Calculated properties

| Formula | Space group | Case | Functional | Result | experiment |
|---|---|---|---|---|---|
| CuRh8 | I4/mmm | - | SevenNet-l3i5 (machine-learned potential) | atomic volume 14.0 A^3/atom | - |
| CsCl-type HgCa | - | - | HSE06 hybrid DFT | atomic volume 27.1 A^3/atom | - |
| GaAg2Ca3 | P4/mmm | - | PET-OMat-S (machine-learned potential) | enthalpy of formation -0.37 eV atom⁻¹ | - |
| GdLiS2 | R-3m | - | GGA-PBEsol | volumetric mass density 4.734 g/cm3; avg. NN distance r_NN 2.710 Å; lattice constant a 3.907 Å; cell length c 18.17 Å; average distance from the Li site to its 6 nearest neighbors 2.703 Å | - |
| Cs2FeBrF6 | I4/mmm | -2.4% uniaxial strain along [110] | MACE-MPA-0 (machine-learned potential) | atomic volume 20.4 A^3/atom | - |
| AlCuF4 | P-43m | at 6 gigapascals | SevenNet-l3i5 (machine-learned potential) | atomic volume 13.1 A^3/atom | - |
| Y4SiPTeSe | P2/m | - | TASK | density of electronic states g(E) within roughly 0.4 eV on either side of the Fermi level 0.242 states/eV per atom | - |
| HfSr3GeO7 | I4mm | - | MACE-MPA-0+D3(BJ) (machine-learned potential) | atomic volume 13.6 A^3/atom | - |
| thortveitite-type scandium disilicate | - | at 5 gigapascals | HSE06 hybrid DFT | calculated electronic band gap 6.51 eV | - |
| C14 TiCr2 | P63/mmc | -2.25% biaxial strain in the (10-10) plane | r2SCAN meta-GGA | cell length c 7.609 Å; volumetric mass density 6.507 g/cm3; avg. NN distance r_NN 2.476 Å; smallest first-neighbour distance of titanium 2.722 Å; maximum distance from Ti to its first-shell neighbors 2.997 Å; strain along the (10-10) plane normal 2.087 % | unstrained TiCr2 (C14, P63/mmc): c = 8.005 Å |
| Sn5S6 | R-3m | - | r2SCAN+rVV10 | calculated electronic band gap 0.00 eV | - |
| ZrHfS2Se2 | Cm | - | rVV10 | bulk elastic modulus 37 GPa | - |